r²SCAN+rVV10 run on adsorbate-free β-Ga2O3(010), surface O atom (bonded to Ga, and to Ta of the adsorbate; 1.0 Å above the adsorbate-free surface's top heavy atom) beside reacted TaCl5 (split into Cl4Ta (on Ga and O) and Cl (on Ga)), areal coverage of 0.73 per square nanometer (remark: the surface is metastable, as it has a lower form; other products may be lower) finished: d_O-Ga = 1.86 Å, substrate–adsorbate bond distance d(O–Ta) = 1.83 Å
r²SCAN+rVV10 run on OH-terminated amorphous InGaZnO4 (6.9 OH nm⁻²), surface O atom (bonded to Ga, and to Hf of the adsorbate; 0.5 Å below the adsorbate-free surface's top heavy atom) beside the adsorbed product of the step O-Hf(NMe2)3* + H2O → O-Hf(NMe2)2(OH)* + HNMe2 (earlier: Hf(NMe2)4 binds at O-H and loses NMe2 as HNMe2), areal coverage of 0.86 per square nanometer (remark: one small patch, and a learned potential made the glass; the surface is metastable, as it has a lower form; the product may have lower forms) finished: d_O-Ga = 1.84 Å, substrate–adsorbate bond distance d(O–Hf) = 1.92 Å